Computed values

formula  system  theory  remark  gallium 2p core-level binding energy minus its mean value in the film without defects [eV]
amorphous InGaZnO4 of low density (5.24 g/cm³)  Ga atom (neighbours O at 1.84, 1.84 and 1.84 Å; H at 1.65 Å; nearest metal Zn at 2.87 Å; 1.65 Å from the defect) at an O vacancy holding one H (charge -1; as H on metal; the missing O was bonded to 1 In, 1 Ga and 1 Zn; nearest metals Ga at 1.8 Å, Zn at 2.1 Å, In at 2.3 Å, Zn at 2.9 Å and Zn at 3.2 Å)  LAK ΔSCF on r2SCAN geometries  not checked against measurements; a learned potential made the glass; it may ionize in a larger cell; metals trap two of the electrons, and in HSE06 such forms are almost never as stable as charge +1; without the cell's charged background, about 0.2 eV higher per unit of positive charge  0.15